Simulation summary

Within optB88-vdW, Ag4CuGaAs in P4/mmm (at the lattice parameters of Pd4CuGaAs) is found to have an electronic density of states near the Fermi level (within about 0.2 eV) of 0.298 states/eV per atom.

ZnSc$_2$InN in P4/mmm was studied in HSE06 hybrid DFT, where its computed bandgap equals 0.00 eV.

Ga$_3$AlAs$_4$ in P3m1 was studied in PET-OMAD-S (machine-learned potential) (remark: without LO-TO splitting), where its highest Γ-point phonon frequency equals 357 cm-1.

SrMo$_2$Si$_2$C in P4/mmm was studied in HSE06 hybrid DFT, where its atomic volume equals 16.3 A^3/atom.